α-Ta2C [P-3m1] by rev-vdW-DF2 → bulk modulus 265 GPa
MoWSiGe3 [No. 38], superlattice period 1 + 1 by PBEsol → bulk modulus 195 GPa
ScGaGeTe [P2/m], 1 + 1 superlattice by PET-OMat-S (machine-learned potential) → bulk modulus 53 GPa
Mo3W3Si2 [R-3], 2 + 2 superlattice by PET-OMat-S (machine-learned potential) → bulk modulus 263 GPa
MgYCuP2 [No. 156] by PBEsol → bulk modulus 82 GPa
ZrGeO4 [No. 141] by PBEsol → bulk modulus 205 GPa [measured: ZrGeO4 (I41/a): bulk modulus = 238 GPa]
Ca2Sn2AsP [P4mm] by PET-OMAD-S (machine-learned potential) → bulk modulus 46 GPa
Pt3PdCoNiSi3Ge3 [No. 6], superlattice period 1 + 1 by MACE-MPA-0 (machine-learned potential) → bulk modulus 159 GPa
SrSe2Te [No. 113] by MACE-MPA-0 (machine-learned potential) → bulk modulus 30 GPa
AgGaSeS [No. 115], superlattice period 2 + 2 by HSE06 → bulk modulus 60 GPa
SrPtSi2Ge [No. 107] by PET-OMAD-S (machine-learned potential) → bulk modulus 93 GPa
In2Ga2P2AsSb [No. 5], superlattice period 1 + 1 by SevenNet-0 (machine-learned potential) → bulk modulus 51 GPa
LiYbAg2SbP [No. 164], superlattice period 2 + 2 by PET-OMat-S (machine-learned potential) → bulk modulus 72 GPa
AlSb [No. 194] by r2SCAN → bulk modulus 67 GPa [measured: AlSb (F-43m): bulk modulus = 58.1 GPa]
Zn4Ga2MgAl [No. 12], superlattice period 1 + 1 by MACE-MPA-0 (machine-learned potential) → bulk modulus 57 GPa
Zr4CoPt [No. 97] by PET-OMat-S (machine-learned potential) → bulk modulus 124 GPa